DFT results

Calculations on the orthorhombic Ga3NP2 (0 1 0) surface (Imm2) (16.4 Å film) with PBEsol+D3(BJ) (remark: doubtful: it includes the strain energy of another functional's geometry) yield a surface energy σ of 1.2 J/m^2.